Computed values

Crystal & Space group & Case & Theory & Remark & Result \\
\hline
one platinum atom on an unsupported 1H-phase TaS$_2$ monolayer with one sulfur vacancy on the upper side & - & - & rev-vdW-DF2 & the same calculation in r2SCAN+rVV10 missed its lab check & E$_b$ at the lowest-energy site, relative to the free atom (positive = bound) 6.07 eV; ΔE$_{TS}$ for atom permeation, referenced to the gas-phase atom -3.15 eV; most favorable site energy measured from bulk platinum -0.16 eV; saddle-point energy for Pt permeation through the sheet, relative to bulk Pt 2.75 eV; lowest-energy-site energy with respect to an adatom on the pristine monolayer -2.03 eV; energy at the through-sheet saddle point with respect to an adatom on the defect-free sheet 0.89 eV \\
one Cu atom on free-standing graphene with a Stone-Wales defect & - & - & HSE06+rVV10 on r²SCAN+rVV10 geometries & the same calculation in r2SCAN+rVV10 missed its lab check & E$_b$ at the lowest-energy site, relative to the free atom (positive = bound) 0.65 eV; ΔE$_{TS}$ for atom permeation, referenced to the gas-phase atom 4.32 eV; lowest-energy-site energy with respect to an adatom on the pristine monolayer -0.40 eV; energy at the through-sheet saddle point with respect to an adatom on the defect-free sheet 4.57 eV \\
Cu & Fm-3m & Al-S pair (Al on Cu's site and S on Cu's site), 108-site supercell, 5.13 Å apart, on lattice sites 5.05 Å apart, sharing 1 host neighbour & RPBE on rescaled r²SCAN geometries & the same calculation in r2SCAN missed its lab check on indium's pairs in Cu and Ag & binding energy of the complex (positive if association is favoured) 0.025 eV \\
one Cd atom on free-standing monolayer 1T-PtSe2 with one Se vacancy in the upper face & - & - & rev-vdW-DF2 on r²SCAN+rVV10 geometries & the same calculation in r2SCAN+rVV10 missed its lab check & E$_b$ at the lowest-energy site, relative to the free atom (positive = bound) 0.82 eV; ΔE$_{TS}$ for atom permeation, referenced to the gas-phase atom 0.92 eV; lowest-energy-site energy with respect to an adatom on the pristine monolayer -0.74 eV; energy at the through-sheet saddle point with respect to an adatom on the defect-free sheet 1.00 eV \\
one Au atom on free-standing monolayer 1H-MoSe2 with two Se vacancies, one in each face and as close as they can be & - & - & r²SCAN+rVV10 & this method missed its lab check & E$_b$ at the lowest-energy site, relative to the free atom (positive = bound) 3.14 eV; ΔE$_{TS}$ for atom permeation, referenced to the gas-phase atom -0.89 eV; most favorable site energy measured from bulk gold 0.67 eV; saddle-point energy for Au permeation through the sheet, relative to bulk Au 2.92 eV; lowest-energy-site energy with respect to an adatom on the pristine monolayer -2.11 eV; energy at the through-sheet saddle point with respect to an adatom on the defect-free sheet 0.14 eV \\
Ti single atom on pristine 1T-phase PtSe$_2$ monolayer, free-standing & - & - & RPBE on r²SCAN+rVV10 geometries & the same calculation in r2SCAN+rVV10 missed its lab check & E$_b$ at the lowest-energy site, relative to the free atom (positive = bound) 5.44 eV \\
one Co atom on free-standing pristine monolayer 1T-HfS2 & - & - & HSE06+rVV10 on r²SCAN+rVV10 geometries & the same calculation in r2SCAN+rVV10 missed its lab check & E$_b$ at the lowest-energy site, relative to the free atom (positive = bound) 2.68 eV; ΔE$_{TS}$ for atom permeation, referenced to the gas-phase atom -0.20 eV \\
Na single atom on freestanding graphene with a V$_6$ hole (one C6 ring removed) edged by 6 substitutional N atoms & - & - & rev-vdW-DF2 on r²SCAN+rVV10 geometries & the same calculation in r2SCAN+rVV10 missed its lab check & E$_b$ at the lowest-energy site, relative to the free atom (positive = bound) 4.39 eV; lowest-energy-site energy with respect to an adatom on the pristine monolayer -3.69 eV \\
one Ti atom on free-standing graphene with a V$_1$ defect (single C vacancy) & - & - & HSE06+rVV10 on r²SCAN+rVV10 geometries & the same calculation in r2SCAN+rVV10 missed its lab check & E$_b$ at the lowest-energy site, relative to the free atom (positive = bound) 7.65 eV; ΔE$_{TS}$ for atom permeation, referenced to the gas-phase atom -3.77 eV; lowest-energy-site energy with respect to an adatom on the pristine monolayer -6.31 eV; energy at the through-sheet saddle point with respect to an adatom on the defect-free sheet -2.43 eV \\
Ir & Fm-3m, #225 & interstitial-substitutional N-O pair, with O replacing Ir and displaced from the ideal lattice site,, 108-site supercell & PBEsol on rescaled r²SCAN geometries & not checked against measurements; may include binding to the vacancy beside O; the interaction reaches far, so further shells and periodic images may matter & binding energy E$_b$ in the most energetically favorable arrangement identified (positive values indicate attraction) 0.976 eV \\
one Ti atom on free-standing pristine monolayer 1H-MoS2, at 6% biaxial tension & - & - & RPBE on r²SCAN+rVV10 geometries & the same calculation in r2SCAN+rVV10 missed its lab check & E$_b$ at the lowest-energy site, relative to the free atom (positive = bound) 3.67 eV \\
single Na atom on free-standing ML 1H-MoSe$_2$ with one empty Se column & - & - & HSE06+rVV10 on r²SCAN+rVV10 geometries & the same calculation in r2SCAN+rVV10 missed its lab check & E$_b$ at the lowest-energy site, relative to the free atom (positive = bound) 2.34 eV; ΔE$_{TS}$ for atom permeation, referenced to the gas-phase atom 1.53 eV; lowest-energy-site energy with respect to an adatom on the pristine monolayer -1.18 eV; energy at the through-sheet saddle point with respect to an adatom on the defect-free sheet 2.69 eV \\
atomic fluorine (one atom) on free-standing single-layer graphene with one V_C defect & - & - & r²SCAN+rVV10 & barely checked against measurements & E$_b$ (most stable site, vs. free atom, positive when bound) 4.43 eV; energy relative to ½ F2 (at its deepest site) -3.59 eV \\
Ag adatom on a free-standing 1T-TiS$_2$ monolayer with a nearest-neighbour S divacancy across the layer, one vacancy in the top and one in the bottom face & - & - & rev-vdW-DF2 on r²SCAN+rVV10 geometries & the same calculation in r2SCAN+rVV10 missed its lab check; the empty opening is metastable & E$_b$ at the lowest-energy site, relative to the free atom (positive = bound) 2.22 eV; ΔE$_{TS}$ for atom permeation, referenced to the gas-phase atom -1.13 eV; lowest-energy-site energy with respect to an adatom on the pristine monolayer -0.34 eV; energy at the through-sheet saddle point with respect to an adatom on the defect-free sheet 0.74 eV \\
Al & Fm-3m, #225 & interstitial-interstitial H–N complex, 108-site supercell, 2.30 Å apart, sharing 2 host neighbours, H beside 4 Al, N beside 4 Al & PBEsol on rescaled r²SCAN geometries & not checked against measurements; takes r2SCAN's k-mesh correction, which is too large for this functional & binding energy of the complex (positive if association is favoured) 0.115 eV \\
single Ni atom on freestanding graphene containing a 21.8° tilt grain boundary composed of 5-7 rings & - & - & rev-vdW-DF2 on r²SCAN+rVV10 geometries & the same calculation in r2SCAN+rVV10 missed its lab check & E$_b$ at the lowest-energy site, relative to the free atom (positive = bound) 1.73 eV; ΔE$_{TS}$ for atom permeation, referenced to the gas-phase atom 2.03 eV; lowest-energy-site energy with respect to an adatom on the pristine monolayer -0.22 eV; energy at the through-sheet saddle point with respect to an adatom on the defect-free sheet 3.54 eV \\
single Ir atom on free-standing ML 1H-WS$_2$ with one empty S column & - & - & rev-vdW-DF2 on r²SCAN+rVV10 geometries & the same calculation in r2SCAN+rVV10 missed its lab check & E$_b$ at the lowest-energy site, relative to the free atom (positive = bound) 5.51 eV; ΔE$_{TS}$ for atom permeation, referenced to the gas-phase atom -3.16 eV; lowest-energy-site energy with respect to an adatom on the pristine monolayer -2.42 eV; energy at the through-sheet saddle point with respect to an adatom on the defect-free sheet -0.08 eV \\
single Rh atom on free-standing monolayer 1H-MoTe$_2$ with a single Mo vacancy & - & - & HSE06+rVV10 on r²SCAN+rVV10 geometries & the same calculation in r2SCAN+rVV10 missed its lab check & E$_b$ at the lowest-energy site, relative to the free atom (positive = bound) 8.39 eV; ΔE$_{TS}$ for atom permeation, referenced to the gas-phase atom -3.75 eV; lowest-energy-site energy with respect to an adatom on the pristine monolayer -5.59 eV; energy at the through-sheet saddle point with respect to an adatom on the defect-free sheet -0.94 eV \\
one lead atom on an unsupported 1H-phase MoS$_2$ monolayer with one sulfur vacancy on the upper side & - & - & rev-vdW-DF2 on r²SCAN+rVV10 geometries & the same calculation in r2SCAN+rVV10 missed its lab check & E$_b$ at the lowest-energy site, relative to the free atom (positive = bound) 3.27 eV; ΔE$_{TS}$ for atom permeation, referenced to the gas-phase atom 4.36 eV; lowest-energy-site energy with respect to an adatom on the pristine monolayer -2.11 eV; energy at the through-sheet saddle point with respect to an adatom on the defect-free sheet 5.53 eV \\
Ta adatom on a free-standing 1T-HfS$_2$ monolayer with a nearest-neighbour S divacancy across the layer, one vacancy in the top and one in the bottom face & - & - & RPBE on r²SCAN+rVV10 geometries & the same calculation in r2SCAN+rVV10 missed its lab check & E$_b$ at the lowest-energy site, relative to the free atom (positive = bound) 5.26 eV; ΔE$_{TS}$ for atom permeation, referenced to the gas-phase atom -3.38 eV; lowest-energy-site energy with respect to an adatom on the pristine monolayer -0.59 eV; energy at the through-sheet saddle point with respect to an adatom on the defect-free sheet 1.30 eV \\
single S atom interacting with a perfect free-standing monolayer of 1H-WS$_2$ & - & - & r²SCAN+rVV10 & barely checked against measurements & E$_b$ (most stable site, vs. free atom, positive when bound) 1.84 eV \\
lone Hf atom on a one-layer-thick, defect-free h-BN membrane without a substrate & - & - & RPBE on r²SCAN+rVV10 geometries & the same calculation in r2SCAN+rVV10 missed its lab check & E$_b$ at the lowest-energy site, relative to the free atom (positive = bound) 0.12 eV; ΔE$_{TS}$ for atom permeation, referenced to the gas-phase atom 3.18 eV \\
one Zr atom on free-standing monolayer h-BN with a six-atom hole (one ring) whose 6 rim atoms each carry one H & - & - & rev-vdW-DF2 on r²SCAN+rVV10 geometries & the same calculation in r2SCAN+rVV10 missed its lab check & E$_b$ at the lowest-energy site, relative to the free atom (positive = bound) 1.56 eV; ΔE$_{TS}$ for atom permeation, referenced to the gas-phase atom -1.32 eV; lowest-energy-site energy with respect to an adatom on the pristine monolayer -0.47 eV; energy at the through-sheet saddle point with respect to an adatom on the defect-free sheet -0.23 eV \\
Li adatom on free-standing 1L 1H-MoTe$_2$ with one top-face Te atom exchanged for O & - & - & r²SCAN+rVV10 & this method missed its lab check & E$_b$ at the lowest-energy site, relative to the free atom (positive = bound) 2.34 eV; ΔE$_{TS}$ for atom permeation, referenced to the gas-phase atom 0.43 eV; most favorable site energy measured from bulk lithium -0.72 eV; saddle-point energy for Li permeation through the sheet, relative to bulk Li 2.06 eV; lowest-energy-site energy with respect to an adatom on the pristine monolayer -0.85 eV; energy at the through-sheet saddle point with respect to an adatom on the defect-free sheet 1.92 eV \\
one Rh atom on free-standing pristine monolayer 1H-MoS$_2$, at 4% biaxial tension & - & - & r²SCAN+rVV10 & this method missed its lab check & E$_b$ at the lowest-energy site, relative to the free atom (positive = bound) 3.22 eV; ΔE$_{TS}$ for atom permeation, referenced to the gas-phase atom -1.29 eV; most favorable site energy measured from bulk rhodium 2.57 eV; saddle-point energy for Rh permeation through the sheet, relative to bulk Rh 4.50 eV \\
one Ni atom on free-standing monolayer h-BN with a divacancy & - & - & rev-vdW-DF2 on r²SCAN+rVV10 geometries & the same calculation in r2SCAN+rVV10 missed its lab check & E$_b$ at the lowest-energy site, relative to the free atom (positive = bound) 7.26 eV; ΔE$_{TS}$ for atom permeation, referenced to the gas-phase atom -6.99 eV; lowest-energy-site energy with respect to an adatom on the pristine monolayer -6.15 eV; energy at the through-sheet saddle point with respect to an adatom on the defect-free sheet -5.88 eV \\
one Al atom on free-standing pristine monolayer 1H-MoS2, at 2% biaxial tension & - & - & RPBE on r²SCAN+rVV10 geometries & the same calculation in r2SCAN+rVV10 missed its lab check & E$_b$ at the lowest-energy site, relative to the free atom (positive = bound) 1.30 eV; ΔE$_{TS}$ for atom permeation, referenced to the gas-phase atom 1.76 eV \\
one Al atom on free-standing pristine monolayer 1T-PtSe2 & - & - & HSE06+rVV10 on r²SCAN+rVV10 geometries & the same calculation in r2SCAN+rVV10 missed its lab check; may not be converged & E$_b$ at the lowest-energy site, relative to the free atom (positive = bound) 4.07 eV; ΔE$_{TS}$ for atom permeation, referenced to the gas-phase atom -1.94 eV \\
free-standing graphene sheet with one Cl atom on it and a V$_6$ pore (one missing hexagon) whose 6 edge atoms are replaced by N & - & - & RPBE-D3(0) on r²SCAN+rVV10 geometries & barely checked against measurements & E$_b$ (most stable site, vs. free atom, positive when bound) 0.56 eV; energy relative to ½ Cl2 (at its deepest site) 0.74 eV \\
one Au atom on free-standing graphene with a V$_1$ defect (single C vacancy) & - & - & HSE06+rVV10 on r²SCAN+rVV10 geometries & the same calculation in r2SCAN+rVV10 missed its lab check & E$_b$ at the lowest-energy site, relative to the free atom (positive = bound) 2.51 eV; ΔE$_{TS}$ for atom permeation, referenced to the gas-phase atom 0.01 eV; lowest-energy-site energy with respect to an adatom on the pristine monolayer -2.20 eV; energy at the through-sheet saddle point with respect to an adatom on the defect-free sheet 0.32 eV \\
single Rh atom on free-standing ML 1H-WS$_2$ with one empty S column & - & - & HSE06+rVV10 on r²SCAN+rVV10 geometries & the same calculation in r2SCAN+rVV10 missed its lab check & E$_b$ at the lowest-energy site, relative to the free atom (positive = bound) 4.41 eV; ΔE$_{TS}$ for atom permeation, referenced to the gas-phase atom -0.98 eV; lowest-energy-site energy with respect to an adatom on the pristine monolayer -2.03 eV; energy at the through-sheet saddle point with respect to an adatom on the defect-free sheet 1.40 eV \\
one tin atom on an unsupported 1H-phase MoSe$_2$ monolayer with one selenium vacancy on the upper side & - & - & r²SCAN+rVV10 & this method missed its lab check & E$_b$ at the lowest-energy site, relative to the free atom (positive = bound) 3.55 eV; ΔE$_{TS}$ for atom permeation, referenced to the gas-phase atom 2.29 eV; most favorable site energy measured from bulk tin -0.16 eV; saddle-point energy for Sn permeation through the sheet, relative to bulk Sn 5.68 eV; lowest-energy-site energy with respect to an adatom on the pristine monolayer -2.43 eV; energy at the through-sheet saddle point with respect to an adatom on the defect-free sheet 3.41 eV \\